O4RuSr in No. 88 was studied in harmonic phonons (r2SCAN+U, with PBEsol+U's Born charges), where its lowest optical phonon frequency at Γ from r2SCAN+U (negative if imaginary) equals 73 cm-1, its ω_max(Γ) (r2SCAN+U, no LO-TO splitting) equals 847 cm-1, its minimum phonon frequency over cell-doubling q-points calculated with r2SCAN+U (negative values indicate imaginary modes) equals 48 cm-1, its r2SCAN+U most negative phonon frequency (0 if no imaginary modes) equals 0 cm-1, its highest lattice vibrational frequency from r2SCAN with a Hubbard U correction equals 847 cm-1 and its ⟨ωph⟩ (r2SCAN+U) equals 323 cm-1.
Fe9O10 in No. 2 was studied in harmonic phonons (r2SCAN+U, with PBEsol+U's Born charges), where its lowest optical phonon frequency at Γ from r2SCAN+U (negative if imaginary) equals 119 cm-1, its ⟨ωph⟩ (r2SCAN+U) equals 302 cm-1, its zero-point energy (r2SCAN+U) equals 56.2 meV atom⁻¹, its highest lattice vibrational frequency from r2SCAN with a Hubbard U correction equals 573 cm-1 and its CV/V (r2SCAN+U, harmonic, T = 298 K) equals 3.274 MJ/(m³·K).